compound  case  functional  remark  result
InGaZnO4 (amorphous)  O atom (neighbours Ga at 1.86 Å (which has 5 O), Zn at 1.93 Å (4 O), Zn at 1.98 Å (5 O)), defect-free, melt-quenched sample 6, broadened by 1 eV, energy scale aligned to the experimental peak of ZnO  r²SCAN with half a core hole  such values missed their lab check; a learned potential made the glass  X-ray absorption onset E_onset at the O K edge (0.25 Mb criterion) 531.80 eV; O K-edge XAS centroid (528–548 eV) 538.84 eV; location of the 1st of 3 maxima in the O K-edge absorption cross-section 534.4 eV; energy of the 2nd of 3 peaks in the O K-edge XANES 540.1 eV; E_peak (O K-edge absorption, peak 3 of 3) 545.4 eV
amorphous In-Zn oxide (In:Zn = 1:1)  O atom (neighbours Zn at 1.94 Å (which has 4 O), Zn at 2.06 Å (4 O), Zn at 2.16 Å (5 O), Zn at 2.19 Å (5 O), In at 2.36 Å (6 O)), defect-free, quenched sample 3, 1 eV broadening, energy scale calibrated to ZnO's measured peak  r²SCAN with half a core hole  such values missed their lab check; a learned potential made the glass  X-ray absorption onset E_onset at the O K edge (0.25 Mb criterion) 531.65 eV; O K-edge XAS centroid (528–548 eV) 538.57 eV; location of the 1st of 3 maxima in the O K-edge absorption cross-section 534.0 eV; energy of the 2nd of 3 peaks in the O K-edge XANES 539.5 eV; E_peak (O K-edge absorption, peak 3 of 3) 544.2 eV
amorphous In-Ga-Zn-O (In:Ga:Zn = 1:3:6)  O atom (neighbours Ga at 1.80 Å (which has 4 O), Zn at 1.90 Å (4 O), Zn at 2.13 Å (5 O)), defect-free, melt-quenched sample 2, broadened by 1 eV, energy scale aligned to the experimental peak of ZnO  r²SCAN with a full core hole  such values missed their lab check; a learned potential made the glass  X-ray absorption onset E_onset at the O K edge (0.25 Mb criterion) 531.71 eV; O K-edge XAS centroid (528–548 eV) 538.55 eV; location of the 1st of 3 maxima in the O K-edge absorption cross-section 535.2 eV; energy of the 2nd of 3 peaks in the O K-edge XANES 537.6 eV; E_peak (O K-edge absorption, peak 3 of 3) 545.6 eV
amorphous In-Ga-Zn-O (In:Ga:Zn = 5:1:3)  O atom (of a hydroxyl; neighbours Zn at 2.25 Å (which has 5 O), In at 2.33 Å (6 O), In at 2.48 Å (5 O); H at 0.969 Å; 0.97 Å from the defect) at interstitial H (charge +1; as a hydroxyl; nearest metals Zn at 2.6 Å, In at 2.8 Å, Zn at 2.8 Å, In at 2.9 Å and Ga at 3.0 Å), convolved with a 1 eV broadening function, energies calibrated on the observed peak of ZnO  r²SCAN with half a core hole  such values missed their lab check; a learned potential made the glass; includes a lasting rearrangement of the glass  X-ray absorption onset E_onset at the O K edge (0.25 Mb criterion) 532.89 eV; O K-edge XAS centroid (528–548 eV) 539.51 eV; location of the 1st of 3 maxima in the O K-edge absorption cross-section 535.0 eV; energy of the 2nd of 3 peaks in the O K-edge XANES 538.5 eV; E_peak (O K-edge absorption, peak 3 of 3) 543.7 eV
amorphous In-Ga-Zn oxide (In:Ga:Zn = 4:2:3)  O atom (neighbours In at 2.12 Å (which has 6 O), In at 2.14 Å (5 O), In at 2.20 Å (6 O), Zn at 2.26 Å (5 O)), defect-free, quenched sample 4, 1 eV broadening, energy scale calibrated to ZnO's measured peak  r²SCAN with a full core hole  such values missed their lab check; a learned potential made the glass  X-ray absorption onset E_onset at the O K edge (0.25 Mb criterion) 531.52 eV; O K-edge XAS centroid (528–548 eV) 538.16 eV; location of the 1st of 2 maxima in the O K-edge absorption cross-section 533.5 eV; energy of the 2nd of 2 peaks in the O K-edge XANES 538.8 eV
amorphous In-Ga-Zn-O (In:Ga:Zn = 1:3:2)  O atom (neighbours Ga at 1.83 Å (which has 4 O), Zn at 1.94 Å (4 O), Ga at 2.07 Å (5 O), In at 2.43 Å (6 O)), defect-free, melt-quenched sample 4, broadened by 1 eV, energy scale aligned to the experimental peak of ZnO  r²SCAN with half a core hole  such values missed their lab check; a learned potential made the glass  X-ray absorption onset E_onset at the O K edge (0.25 Mb criterion) 532.53 eV; O K-edge XAS centroid (528–548 eV) 538.91 eV; location of the 1st of 3 maxima in the O K-edge absorption cross-section 536.4 eV; energy of the 2nd of 3 peaks in the O K-edge XANES 542.4 eV; E_peak (O K-edge absorption, peak 3 of 3) 544.9 eV
In2O3 (amorphous)  O atom (neighbours In at 2.10 Å (which has 6 O), In at 2.11 Å (6 O), In at 2.13 Å (6 O)), defect-free, melt-quenched sample 1, broadened by 1 eV, energy scale aligned to the experimental peak of ZnO  r²SCAN with a full core hole  such values missed their lab check; a learned potential made the glass  X-ray absorption onset E_onset at the O K edge (0.25 Mb criterion) 531.32 eV; O K-edge XAS centroid (528–548 eV) 538.31 eV; location of the 1st of 3 maxima in the O K-edge absorption cross-section 532.9 eV; energy of the 2nd of 3 peaks in the O K-edge XANES 536.8 eV; E_peak (O K-edge absorption, peak 3 of 3) 540.0 eV
amorphous In-Ga-Zn oxide (In:Ga:Zn = 1:1:4)  O atom (neighbours Ga at 1.81 Å (which has 4 O), Zn at 1.92 Å (4 O), Zn at 1.95 Å (4 O)), defect-free, quenched sample 4, 1 eV broadening, energy scale calibrated to ZnO's measured peak  LAK with a full core hole on r²SCAN geometries  such values missed their lab check; a learned potential made the glass  X-ray absorption onset E_onset at the O K edge (0.25 Mb criterion) 532.25 eV; O K-edge XAS centroid (528–548 eV) 538.47 eV; location of the 1st of 3 maxima in the O K-edge absorption cross-section 535.6 eV; energy of the 2nd of 3 peaks in the O K-edge XANES 540.2 eV; E_peak (O K-edge absorption, peak 3 of 3) 546.7 eV